Simulation summary

Within DFT-PBEsol, Ru₂Ir(101̄0) surface [P3̄m1] (film thickness 4.7 Å) (remark: doubtful) is found to have a near-Fermi-level density of states (DOS, window half-width ≈ 0.2 eV) of 1.334 states/eV per atom.

Within TASK, the (100) surface of Pt8Sn [I4/mmm] (8.4 Å film) (remark: doubtful) is found to have a near-Fermi-level density of states (DOS, window half-width ≈ 0.2 eV) of 1.073 states/eV per atom.

Within HISS, the (10-10) surface of Ca6NiAs2 [P-62m] (20.4 Å film) is found to have a near-Fermi-level density of states (DOS, window half-width ≈ 0.2 eV) of 0.384 states/eV per atom.

ZrTi₃N₄(100) surface [I4/mmm] (film thickness 10.8 Å) was studied in DFT-HSE06, where its near-Fermi-level density of states (DOS, window half-width ≈ 0.2 eV) equals 0.332 states/eV per atom.